When O interstitial in amorphous In-Ga-Zn-O (In:Ga:Zn = 1:1:2) (O_a–O_b peroxo species when q = 0, r(O_a–Zn) = 1.96 Å, r(O_a–In) = 2.16 Å, r(O_b–Zn) = 2.00, 2.25 Å) is calculated with DD-PBE0 (remark: a learned potential made the glass; not checked against measurements, and a related check on crystals missed; a single hole may be bound too weakly; one site in one model), the effective correlation energy U_eff is -1.02 eV.
When N,N-dimethylaniline adsorbed on amorphous Al₂O₃ with 7.2×10¹⁴ OH/cm² (in-plane cell area 1.11 nm²) is calculated with HSE06-D3(BJ)//r2SCAN+rVV10 (remark: not checked against measurements; one patch of a glass that a learned potential made; the slab has a lower form), the ΔE_ads for the molecularly adsorbed state (negative = stable) is -1.43 eV.
When Ag in place of one Al atom in the top plane of the Al/Ir-terminated IrAl(110) surface is calculated with rev-vdW-DF2 (remark: this method missed its lab check on pure metals), the substitution energy E_sub (Ag on the Al site, elemental solid reference states) is 2.20 eV and the segregation energy ΔE_seg referenced to a like site 4.4 Å beneath the surface (negative values favour this site) is -1.13 eV.
When the band of the Si-F stretch of F bonded to Si (mixed with the motion of the slab's own bonds; 4 modes per cell) on amorphous SiO₂ with a surface fluorine concentration of 4.1 at./nm² (1.5 nm² per periodic cell) is calculated with rev-vdW-DF2 (remark: not checked against measurements; one small patch, and a learned potential made the glass), the infrared intensity per cell for polarization perpendicular to the surface is 160 km/mol.
When substitutional Ti on Mo sites at the (112)[11̄0] symmetric tilt grain boundary of C11b-MoSi₂ (Γ = 1/0.82 atoms/nm²) is calculated with RPBE (remark: not checked against measurements), the Rice-Wang change in cleavage work per impurity atom (negative when embrittling), impurity at its minimum-energy site on either cleaved surface is 0.11 eV.
When the Σ5 (210)[001] symmetric tilt GB in CsCl-type NiAl with Ni on Al sites (GB solute coverage = 5.45 atoms nm⁻²) is calculated with r2SCAN + Landauer transport (remark: this method missed its lab check on pure metals' clean boundaries; may not be converged), the increase in resistance-area product over the clean boundary is 0.261 fΩ m², the area-specific resistance is 1.08 fΩ m², the average probability of electron reflection is 52.3 % and the Landauer conductance per unit area is 0.4852 ×10¹⁵ S/m².
We ran transition-state theory with Eckart tunneling on PW6B95-D3(BJ)//ωB97X-D3(BJ) on the gas-phase reaction C6H5NH2 + SiCl(OSiH3)3 → HCl + Si(OSiH3)3(NHC6H5) (second reactant: a molecular model of a chloride; surface modeled: silica) (remark: not checked against measurements) and found that its log10(k_∞/cm³ molecule⁻¹ s⁻¹) at 100 °C is -23.9, its log10(k_∞/cm³ molecule⁻¹ s⁻¹) at 200 °C is -22.6, its log10(k_∞/cm³ molecule⁻¹ s⁻¹) at 300 °C is -21.7 and its log10(k_∞/cm³ molecule⁻¹ s⁻¹) at 400 °C is -21.0.
When a Ga atom (with a share of the trapped electrons; neighbours O at 1.87, 1.95 and 2.02 Å; nearest metal Ga at 2.56 Å; 1.48 Å from the defect) at an O vacancy (charge 0; the missing O was bonded to 3 Ga; nearest metals Ga at 1.5 Å, Ga at 1.6 Å, Ga at 2.3 Å, In at 3.1 Å and Ga at 3.4 Å) in amorphous In-Ga oxide (In:Ga = 1:5) is calculated with DFT (r2SCAN) (remark: a learned potential made the glass), the defect-induced increase in the s-electron population of the atom's sphere is 0.13.
When an As dangling bond (backed by two Ga) with added Cl near the interface of Al2O3 on As-terminated GaAs(001) (distance from interface 1 0.7 Å, within GaAs, upper (001) face ending in As and adjoining Al₂O₃) is calculated with hybrid DFT (HSE06) (remark: one site in one model; the site was built around H, so may be tight; a lower structure may be missing; the passivant doesn't stay bonded at the defect; the defect moves or rebonds away from this site; not checked against measurements), the passivation energy ΔE_pass w.r.t. molecular Cl₂ at E_F − E_VBM = E_g/2 in GaAs (< 0 if exothermic) is -2.10 eV and the passivation reaction energy (negative if exothermic) from HCl, releasing 1/2 H2 (Fermi level at mid-gap of GaAs) is -1.12 eV.
When Ti(CH₃)₂* → Ti(CH₂)(CH₃)* + H* on C49 TiSi₂(021) (Si-terminated, a < c < b setting) is calculated with harmonic transition-state theory on r2SCAN+rVV10//rev-vdW-DF2 (remark: the same calculation in rev-vdW-DF2 missed its lab check on barriers; the barrier may be far too high, as the path may not begin at the reactant's lowest pose), the common logarithm of the rate constant of the back reaction in s⁻¹ per site, at 300 °C and unit coverages is 2.9.
When the reaction SiH2Cl* → SiHCl* + H* (decomposition of an adsorbed fragment; the group's H moves to a surface Ge atom that is three or more bonds from its site, and its Si atom bonds to a surface Ge atom that is three or more bonds from its site) at the two atoms of one dimer (Ge-SiH2Cl and Ge-Cl) on otherwise clean Si(001)-(2×1) with a Ge top layer (in-plane supercell area 2.36 nm²) is calculated with rev-vdW-DF2//r2SCAN+rVV10 (remark: r2SCAN+rVV10 missed its lab check on barriers; a lower path may exist; a state with two lone dangling bonds may have a lower, spin-polarized form; other bonds change too), the activation energy for the back reaction is 0.55 eV.
When the reaction between surface-bound H₂ and Cl that leaves HCl and H adsorbed on a PtSi(011) surface terminated by silicon (axis lengths b < a < c) is calculated with RPBE//rev-vdW-DF2, the ΔE‡ from the separately adsorbed reactants is 1.23 eV.
We ran a mean-field microkinetic model on RPBE//rev-vdW-DF2 (worse than guessing on published processes) on thermal Rh ALD (CpRh(COD) + O₃) on Rh(111) (doses: 10 Pa for 2 s then 100 Pa for 10 s, with 5 s purges, cod: 1,5-cyclooctadiene) (remark: this model missed its lab check; the model has no sink for the precursor's carbon, so any that stays limits growth; no growth of Rh, with solid RhO2 favoured; that may be false, as this functional puts deposition too far uphill) and found that its net Rh growth per cycle at 100 °C is 0.00 atoms/nm², its net Rh growth per cycle at 200 °C is 0.00 atoms/nm² and its net Rh growth per cycle at 300 °C is 0.00 atoms/nm².
We ran r2SCAN+rVV10 on the reaction HfCl4 → HfCl3* + Cl* at a full inhibitor layer of ethanol (bound by EtOH + OH* → C2H5O* + H2O; 5.6 per nm²), less one molecule per cell, on Cu2O(100) with 5.6 bridging OH per nm² (a model of copper's native oxide) (1.43 nm² cell) and found that its Bader charge of the reacting Cu atom at the transition state is 0.56 e, its Bader charge of the reacting O atom at the transition state is -1.24 e, its Bader charge of the reacting Hf atom at the transition state is 2.47 e and its Bader charge of the reacting Cl atom at the transition state is -0.68 e.
When MoCl5 adsorbed on a full inhibitor layer of butylphosphonic acid (bound by BuPO3H2 + H* → PC4H10O3* + H2; 5.1 per nm²) on silicon (100) surface, 2×1 dimer reconstruction, with one hydrogen atom on each dimer atom (in-plane cell area 1.18 nm², pressure of the gas 10 Pa) is calculated with transition-state theory on optB88-vdW//r2SCAN+rVV10 (remark: not checked against measurements; with estimated vibrations), the log10 of the equilibrium site occupancy (fraction of sites) by the intact molecule at 400 °C, neglecting reactions is -6.6.
When the gas-phase dissociative ionization e⁻ + MoOCl(OEt) → MoCl(OEt)⁺ + O + 2 e⁻ is calculated with PBE0-D3(BJ)//ωB97X-D3(BJ) (remark: not checked against measurements), the 0 K thermochemical threshold energy is 13.81 eV.
When the gas-phase reaction TaF5(OH2) → TaF5 + H2O is calculated with ωB97M(2)//PBE0-D3(BJ) (remark: not checked against measurements), the bond dissociation energy at 298 K (as an enthalpy) is 89.6 kJ mol⁻¹.
When polar orthorhombic ZrO₂ with Ce substituting for 6.25% of the cations (film orientation (001), -1% biaxial strain, Zr₃₀Ce₂O₆₄ simulation cell, one quasi-random structure) is calculated with HSE06 on r2SCAN+rVV10 geometries (remark: not checked against measurements), the computed band gap E_g (counting any defect levels) is 4.04 eV.
We ran RPBE//r2SCAN+rVV10 on the reaction Zn* + NMe3(g) → Zn(NMe3)* at a top Zn atom (originally bonded to 4 F and 1 O) on surface-fluorinated wurtzite ZnO(101̄0), θ(F) = 11.9 nm⁻² (1.34 nm² slab cell) (remark: not checked against measurements; a state may be metastable; the surface is metastable, as it has a lower form) and found that its reaction energy ΔE for taking up the ligand is -0.14 eV.
We ran optB88-vdW//rev-vdW-DF2 on vanadium tetrachloride (space group P2₁/c, No. 14) (remark: open d shells are described poorly without a U; on a k-mesh that can miss the band edges) and found that its computed band gap E_g is 0.00 eV.
When the band of the C-H stretch of CH3 bonded to N (mixed with the symmetric C-H stretch of CH3 bonded to N; the 3rd highest in wavenumber of 3 such; 2 modes per cell) at the reacting site after the step N-H* + Hf(NMe2)4 → N-Hf(NMe2)3* + HNMe2 on β-Si₃N₄(0001) with surface densities of 6.0 nm⁻² for NH₂ and 6.0 nm⁻² for NH (1.5 nm² per periodic cell) is calculated with r2SCAN+rVV10 (remark: such values missed their lab check in r2SCAN+rVV10; the product may have lower forms), the lowest harmonic frequency in the band is 2880 cm-1, the harmonic wave number of the uppermost mode in the band is 2902 cm-1, the harmonic frequency ω seen with the IR field perpendicular to the surface plane is 2880 cm-1 and the band position (harmonic, electric vector parallel to the surface) is 2893 cm-1.
When the etch step *MoOCl + *Cl → MoOCl2(g) (the Mo is an adatom, and takes Cl from the terrace) on Mo(110) with 5.4 Cl per nm² on its terrace (1.12 nm² cell) is calculated with r2SCAN+rVV10 (remark: the open-shell product is less sure), the zero-point vibrational energy correction to the reaction energy, final state the separated products is -0.04 eV.
When SiC (space group P63mc) (4H polytype, in biaxial tension in (10-10), equal strains in the plane, free along its normal) is calculated with DFT (r2SCAN), the initial biaxial modulus is 579 GPa.
When the (112) surface of ZrAl3 (space group I4/mmm) (outer planes as cut: AlZr/Al2/AlZr/Al2 at depths of 0.0/0.7/1.3/2.0 Å, axes: 4.0 × 4.0 × 17.3 Å) is calculated with r2SCAN+rVV10//rev-vdW-DF2 (remark: not checked against measurements), the surface energy (at mid-range chemical potentials) is 2.00 J/m2.
We ran r2SCAN+rVV10 on NF₃ on m-HfO₂(1̄11) bearing 2.3 singly coordinated OH, 2.3 bridging OH and 2.3 molecular H₂O per nm² (molecular adsorption, coverage 0.76 nm⁻²) (remark: not checked against measurements; at best metastable, as a reacted form is lower in r2SCAN+rVV10) and found that its energy of adsorption, negative when adsorption is favorable is -0.48 eV.
When a Cu self-interstitial (Cuᵢ) in Cu₂Al₃ (space group P3̄m1, No. 164) is calculated with DFT (PBEsol) (remark: the same calculation in r2SCAN missed its lab check on diffusion in compounds; a lower path may exist), the activation energy for migration along [001] is 1.69 eV and the activation enthalpy for diffusion parallel to c, ΔH_f + ΔH_m, at stoichiometry and 300 °C is 2.04 eV.
We ran harmonic transition-state theory on rev-vdW-DF2 on the decomposition SiICH₂CHCH₂* → SiCH₂CHCH₂* + I* over Si-terminated IrSi(011), indexed with b < a < c (remark: this method missed its lab check on barriers) and found that its log10 of the forward rate constant in s⁻¹ at 200 °C is 7.4, its log10 of the forward rate constant in s⁻¹ at 300 °C is 8.3, its log10 of the forward rate constant in s⁻¹ at 400 °C is 9.0 and its common logarithm of the rate constant of the back reaction in s⁻¹ per site, at 300 °C and unit coverages is 9.0.
We ran PW6B95-D3(BJ)//ωB97X-D3(BJ) on the product complex of the gas-phase reaction Hf(N(CH3)2)3Cp + HOSiH2OSiH2OH → Hf(OSiH2OSiH2OH)(N(CH3)2)3 + CpH (singlet; second reactant: a molecular model of a pair of neighbouring silanols; surface modeled: silica) (remark: not checked against measurements) and found that its enthalpy at 298 K with respect to the infinitely separated reactants is -71.6 kJ mol⁻¹.
When substitutional Sn on the Ge site at the 30° Shockley partial dislocation in germanium (space group Fd3̄m, No. 227) (Burgers vector 1/6⟨112⟩, line along ⟨110⟩, glide plane (111), core structure: glide set, with its core atoms paired along the line, one defect per 16.1 Å of line) is calculated with HSE06 on r2SCAN geometries (remark: the same calculation in r2SCAN missed its lab check in Si; an electronic state is unsure), the defect–dislocation binding energy at E_F = E_V + 0.11 eV, positive for attraction is 0.24 eV and the defect–dislocation binding energy at E_F = E_V + 0.61 eV, positive for attraction is 0.24 eV.
When a SrTiO₃–CaZrO₃ perovskite superlattice with (111) orientation (period of 2 + 2 cation planes, relaxed to zero stress) is calculated with r2SCAN+rVV10 (remark: not checked against measurements), the energy with respect to 0.5 SrTiO₃ + 0.5 CaZrO₃ in their perovskite phases is 133.0 meV per formula unit.
We ran vdW-DF2 on phenol adsorbed on bare Ir(111) (coverage 0.98 per nm², intact) and found that its shortest adsorbate–surface C–Ir distance is 2.27 Å.
We ran HSE06 on r2SCAN+rVV10 geometries on a 6-layer stack of WSe2 in AbA BcB AbA BcB AbA BcB stacking (sites lettered from the bottom, anions in capitals) (remark: not checked against measurements) and found that its share of the VBM partial charge density in layer 6 from the bottom is 3 %, its conduction band minimum at 0.56 of the way along Γ–K relative to the top vacuum level is -3.630 eV, its CBM weight on layer 1 from the bottom is 6 %, its CBM weight on layer 2 from the bottom is 15 %, its CBM weight on layer 3 from the bottom is 29 % and its CBM weight on layer 4 from the bottom is 24 %.